| formula | symmetry | case | functional | remark | result |
|---|---|---|---|---|---|
| tetragonal CuAl5 | P4/mmm | - | SCAN | - | calculated band gap 0.0 eV |
| tetragonal Ag2AlGaS4 | I-4 | SL with (m, n) = (1, 1) | HSE06 | doubtful: two programs disagree under PBEsol | average nearest-neighbor distance 2.341 angstrom; c 10.40 angstrom; average distance d_avg from Ga to the 4 nearest atoms 2.287 angstrom |
| orthorhombic Fe4CoIr7 | Cmmm | - | HSEsol | not the ground state | calculated band gap 0.0 eV |
| triclinic Cu2InAlS2Te2 | P1 | - | r2SCAN | - | hole conductivity effective mass (directional harmonic mean) 0.376 m₀ |
| rhombohedral TaWS4 | R3m | SL with (m, n) = (2, 2) | r²SCAN+D3(BJ) | - | mass per unit volume 7.346 g/cm^3; average nearest-neighbor distance 2.434 angstrom; cell length a 3.245 angstrom; c 73.32 angstrom; average distance d_avg from W to the 6 nearest atoms 2.421 angstrom; average distance d_avg from Ta to the 6 nearest atoms 2.448 angstrom |
| AgCuIn2 | P-6m2 | - | PBEsol | - | enthalpy of formation 0.1 eV per atom |
| silicon(IV) sulfide (SiS2) | - | nanosheet, bilayer, 0° twist, S over deeper-lying S | r²SCAN+D4 | - | E_vac − E_VBM 6.7 eV |
| Mg2Pt2AlGa | P-6m2 | 1 + 1 superlattice | WC+SOC | - | N(E) within ~0.4 eV of E_F 0.313 states/eV per atom |
| monoclinic CdHgAs2P2 | C2 | SL with (m, n) = (1, 1) | PBEsol | - | enthalpy of formation 0.0 eV per atom |
| orthorhombic HgCu2SbSe2S2 | Fmm2 | SL with (m, n) = (1, 1) | PBEsol | doubtful: the average over energy may be far from the value at the Fermi level itself, and can even change the other way | N(E) within ~0.4 eV of E_F 0.333 states/eV per atom |
| orthorhombic Mn2FeIr2CoAlGa | Pmm2 | SL with (m, n) = (1, 1) | PBEsol+DMFT | - | maximum PM-phase persistent d-shell moment 3.497 μ_B; max. instantaneous d moment 3.678 μ_B |
| orthorhombic HfTaSi | Pnma | - | PBEsol | doubtful: two programs disagree under PBEsol | extinction coefficient k at 589 nm 2.662; extinction coefficient k at 193 nm 2.020 |